First-principles data

Crystal & System & Method & Remark & Result \\
\hline
SiO$_2$(101) surface (α-cristobalite) bearing 4.9 OH/nm² as single silanols & reaction O-Fe(acac)2* + H2O → O-Fe(OH)(acac)* + Hacac (co-reactant's ligand exchange; following O-H* + Fe(acac)3 → O-Fe(acac)2* + Hacac; the grafted Fe is bonded to one O of the surface), in-plane supercell area 1.63 nm² & transition-state theory on r2SCAN+rVV10 & this method missed its lab check on barriers; a higher saddle may lie on the way; a lower path may exist; the products lie above the transition state & log10 of the reaction rate per free site in s⁻¹ from the gas at 1 Torr and 100 °C 0.7; log10 of the reaction rate per free site in s⁻¹ from the gas at 1 Torr and 200 °C 0.8; log10 of the reaction rate per free site in s⁻¹ from the gas at 1 Torr and 300 °C 0.9; log10 of the reaction rate per free site in s⁻¹ from the gas at 1 Torr and 400 °C 0.9; log10 of the rate coefficient in s⁻¹ for crossing the barrier out of the adsorbed state at 100 °C 1.3; log10 of the rate coefficient in s⁻¹ for crossing the barrier out of the adsorbed state at 200 °C 3.6 \\
H/Ge(110) surface, H-covered everywhere but the reaction site & reaction Si3H8(g) → Si3H7* + H* (dissociative adsorption) at two bonded surface atoms (bare Ge and bare Ge), in-plane supercell area 1.36 nm² & transition-state theory on HSE06-D3(BJ)//r2SCAN+rVV10 with a ωB97M-V cluster correction & r2SCAN+rVV10 missed its lab check on barriers; a lower path may exist & log10 of the reaction rate per free site in s⁻¹ from the gas at 1 Torr and 300 °C -3.4; log10 of the reaction rate per free site in s⁻¹ from the gas at 1 Torr and 400 °C -2.8; log10 of the reaction rate per free site in s⁻¹ from the gas at 1 Torr and 500 °C -2.4; log10 of the rate coefficient in s⁻¹ for crossing the barrier out of the adsorbed state at 300 °C 3.1; log10 of the rate coefficient in s⁻¹ for crossing the barrier out of the adsorbed state at 400 °C 4.5; log10 of the rate coefficient in s⁻¹ for crossing the barrier out of the adsorbed state at 500 °C 5.4 \\
Si(111), with one OH on each top Si atom & reaction O-H* + HfCl4 → O-HfCl3* + HCl (first ligand exchange), in-plane supercell area 1.15 nm² & transition-state theory on RPBE//r2SCAN+rVV10 & r2SCAN+rVV10 missed its lab check on barriers & log10 of the reaction rate per free site in s⁻¹ from the gas at 1 Torr and 300 °C -10.1; log10 of the reaction rate per free site in s⁻¹ from the gas at 1 Torr and 400 °C -8.7 \\